Simulation summary

orthorhombic Hg4CdS2Se3 (No. 44) by Stillinger-Weber (force field) (remark: without LO-TO splitting) → top optical phonon 341 cm-1
trigonal NbTaSr4O9 (No. 158) by PBEsol → volume 15.1 Å³/atom
tetragonal In2Ni5Co (No. 139) by PBEsol → elastic constant C13 152.3 GPa, elastic constant C33 239.3 GPa, elastic constant C44 107.8 GPa, largest spin moment on one atom 1.394 μB, Poisson's ratio (Hill average) 0.322, longitudinal speed of sound in a polycrystal 5.332 km/s
rhombohedral PdNiCa2O6 (No. 146) by HSE06 → volume 11.8 Å³/atom
rhombohedral Cu5Ni (No. 155) by r2SCAN+rVV10 → density of states within about 0.2 eV of the Fermi level 0.411 states/eV per atom
monoclinic MoZr2Si2 (No. 12) by HSE03 → density of states within about 0.2 eV of the Fermi level 0.418 states/eV per atom
rhombohedral Sn2Pb2MgSe5 (No. 160), fixed MgPb2Sn2S5 cell by r2SCAN → density of states within about 0.2 eV of the Fermi level 0.032 states/eV per atom
Al2InGaSe2S2 (Cm), Cm order with 0% unlike pairs by LDA → theoretical band gap 1.38 eV
Pt4Ag3Sn (I4/mmm), -1.2% biaxial strain in the (110) plane by r2SCAN (remark: doubtful: the k-mesh, or the interpolation on it, may be too coarse) → density of states within about 0.2 eV of the Fermi level 0.324 states/eV per atom
monoclinic NiLi2Br5 (No. 8), -1.6% biaxial strain parallel to (010) by r2SCAN → largest spin moment on one atom 0.706 μB
rhombohedral BiScPb2O6 (No. 148) by TPSS (remark: doubtful) → hole mass (harmonic mean over directions) 1.871 m_e
monoclinic SnAu6Ti (No. 12), +2.25% biaxial (001) strain at constant perpendicular cell length by PBEsol → density of states within about 0.2 eV of the Fermi level 0.508 states/eV per atom, energy relative to the unstrained cell 16.35 meV/atom, mean in-plane stress, positive in tension 6.284 GPa